Calculated properties

[DFT (r2SCAN)] Zr₂Mo₂CN (space group I-4m2, tetragonal): K0 = 176 GPa
[SevenNet-l3i5 (machine-learned potential)] Hf₂TaC₂N (space group P-3m1, trigonal): K0 = 268 GPa